Simulation summary

The step along [1-11] on the (110) surface of AlNi in Pm-3m (unreconstructed, monatomic step, from vicinal (6 5 -1), terrace width 12.9 Å) was studied in PBEsol (remark: the same calculation in r2SCAN+rVV10 missed its lab check), where its E_step per period along the step equals 686 meV and its E_step per unit length equals 138.3 meV/Å.

The step along [1-210] (that of faces tilted towards (10-10)) on the (10-11) surface of Ru in P63/mmc (one-layer step derived from non-reconstructed vicinal (20-21), 8.5 Å terraces capped by a narrowly spaced plane pair, second most energetically favorable edge termination at the PBEsol level, its lowest-coordination site being Ru with 6 nearest neighbors) was studied in PBEsol (remark: the same calculation in r2SCAN+rVV10 missed its lab check; depends on the convention for the terraces' area, here their perpendicular projection), where its E_step per period along the step equals 827 meV and its E_step per unit length equals 307.8 meV/Å.

Within LDA on rescaled PBEsol geometries, the step along [1-11] on the (110) surface of WSi2 (C11b structure, unreconstructed, one layer high, from the vicinal (2 1 -1) surface with terraces 5.9 Å wide, lowest-energy edge termination in PBEsol at midway chemical potentials, whose least coordinated atom is Si with 5 neighbours, stoichiometric) (remark: the same calculation in r2SCAN+rVV10 missed its lab check) is found to have an E_step per period along the step of 452 meV and an E_step per unit length of 100.4 meV/Å.

The step along [1-12] on the (110) surface of Cu in Fm-3m (unreconstructed, monatomic step, from vicinal (7 5 -1), terrace width 6.2 Å) was studied in r²SCAN+rVV10 on rescaled PBEsol geometries (remark: this method missed its lab check), where its E_step per period along the step equals 186 meV and its E_step per unit length equals 42.5 meV/Å.

The A step (close-packed, with a square microfacet) on the (111) surface of Ir in Fm-3m (unreconstructed, monatomic step, from vicinal (557), terrace width 13.3 Å) was studied in LDA on rescaled PBEsol geometries (remark: the same calculation in r2SCAN+rVV10 missed its lab check), where its E_step per period along the step equals 749 meV and its E_step per unit length equals 276.8 meV/Å.